Simulation summary

Pd$_3$Se$_2$ [R32] by r²SCAN => net moment 0.00 μB per atom
RuAsSe [P2$_1$] by r2SCAN+rVV10 => bulk modulus 152 GPa
Dy2PbN [P63/mmc] by Meep, on r2SCAN => wire-grid extinction ratio at 365 nm 19.3 dB, wire-grid transmittance at 365 nm 63 %
ZrBe$_2$ [P6/mmm], compare: mixture by PBEsol against the same mixture relaxed again => energy in PBEsol above the mixture of its competing phases 37 meV per atom
Sr3Zn3Sb4 [I-43d] by r²SCAN => energy of formation -0.75 eV per atom
Sr$_4$CdSi$_7$ [P3m1] by r²SCAN => net moment 0.00 μB per atom
Al3AsP2 [I-4m2] by HSE => calculated band gap 2.16 eV
MgZrTe$_2$IBr [P3m1] by r2SCAN+rVV10 => bulk modulus 23 GPa
HgZnS2 [I-42d], bands: hse06, direction: fastest, kelvin: 300, field: 100, length: 50 by ensemble Monte Carlo (on r2SCAN's valleys corrected by HSE06) => maximum drift velocity of electrons 1.87 10⁷ cm/s, field at which electrons reach 90% of their maximum velocity 37 kV/cm, field at the electrons' peak velocity 49 kV/cm, fall of the electrons' velocity between the field of its maximum and twice that field 32 %, drift velocity of electrons at 100 kV/cm 1.26 10⁷ cm/s, mean energy of electrons at 100 kV/cm 1.022 eV
Hg$_3$As$_2$Se$_6$ [I-43m] by r2SCAN+rVV10 => density 6.16 g/cm³, energy above competing phases 23 meV/atom, cohesive energy 2.41 eV/atom
ZrSn$_2$Se$_4$ [Pbam] by strained cells' stresses (r2SCAN+rVV10) => longitudinal modulus, as AMSET was given it 37 GPa
Cs2AlBi2 [Pnma] by r2SCAN+rVV10 => density 5.29 g/cm³, energy above competing phases 10 meV/atom, cohesive energy 2.53 eV/atom
Nb$_3$VNi$_2$ [Fmm2] by r²SCAN => energy of formation -0.12 eV per atom
Ta6O5N2 [I4/mmm] by r²SCAN => volume 11.9 Å³ per atom
CaB2O4 [Pbcn] by PBE0 => calculated least direct gap 7.96 eV, density 2.68 g/cm³, energy above competing phases 24 meV/atom [expt.: density = 2.7 g/cm³ (orthorhombic)]
Fe$_4$CoGa [P4/mmm] by r²SCAN => volume 11.9 Å³ per atom